Na₄Ce₃PaSe₈ (space group R-3m, #166)
functional: r2SCAN+rVV10
Se 4p orbital occupancy per atom: 4.7
mean energy of the filled selenium 4p states measured from the Fermi level: -3.78 eV

Y₄IrAu₃ (space group P4/mmm, #123)
functional: r2SCAN
remark: metallic, and in good metals electrons carry most of the heat
ratio of bulk modulus to shear modulus: 3.05
longitudinal wave speed c_L: 3.73 km s⁻¹
shear sound velocity: 1.78 km s⁻¹
average acoustic velocity: 2.00 km s⁻¹
characteristic Debye temperature Θ: 212 K
minimal lattice thermal conductivity (k_min): 0.51 W/m·K

Ba₃MnNb₂O₉ (space group P-3m1, #164)
functional: r2SCAN+U
average QTAIM atomic volume of Ba: 21.8 Å^3
average QTAIM atomic volume of Mn: 9.5 Å^3
average QTAIM atomic volume of Nb: 8.9 Å^3
average QTAIM atomic volume of O: 13.1 Å^3

ordered CuSe₀.₅S₀.₅ (space group P-4m2, #115)
functional: r2SCAN
electric field gradient V_zz at Cu: -2.29 ×10²¹ V/m²
copper electric field gradient (EFG) asymmetry parameter: 0.90
magnitude of the Cu quadrupole coupling constant: 12.2 MHz
highest NQR transition frequency for Cu: 6.85 MHz
electric field gradient V_zz at Se: -4.22 ×10²¹ V/m²
selenium electric field gradient (EFG) asymmetry parameter: 0.00

Gd3BiO4Cl4 (space group Amm2)
functional: r2SCAN
ΔE_f: -2.9 eV per atom

La₂NiRh (space group P2₁/m, #11)
functional: r2SCAN
reflectance at a wavelength of 450 nm: 54 %
reflectance at a wavelength of 550 nm: 58 %
reflectance at a wavelength of 633 nm: 59 %
reflectance at a wavelength of 650 nm: 58 %

Pd2RhSe2 (space group Ibam)
functional: r2SCAN
CIELAB lightness: 80
CIELAB a*: -1
CIELAB b*: 3
C*: 3

BaCuUS₄ (space group P2₁/m, #11)
functional: r2SCAN
Fermi-level density of states: 0.13 per eV per atom

La₂MgIr₂ (space group C2/c, #15)
functional: r2SCAN
ΔE_f: -0.7 eV per atom

Ce₂InGe₂ (space group P4/mbm, #127)
functional: r2SCAN
highest spin moment in any atom-centred sphere: 0.93 Bohr magnetons
energy change from the most favourable altermagnetic order to the most favourable competing order: -2.6 meV per magnetic atom

RbNd(CO3)2 (space group C2/c)
functional: r2SCAN
d_NN(C–O): 1.27 angstrom
d_NN(Nd–O): 2.39 angstrom
d_NN(Rb–O): 2.89 angstrom

Y₆Sn₂BiSe₃ (space group C2/m, #12)
functional: r2SCAN+rVV10
Y 4d projected DOS at the Fermi level (states/eV per Y atom): 0.32
Sn 5s projected DOS at the Fermi level (states/eV per Sn atom): 0.001
Sn 5p projected DOS at the Fermi level (states/eV per Sn atom): 0.17
Bi 6s projected DOS at the Fermi level (states/eV per Bi atom): 0.002
Bi 6p projected DOS at the Fermi level (states/eV per Bi atom): 0.091
Se 4p projected DOS at the Fermi level (states/eV per Se atom): 0.048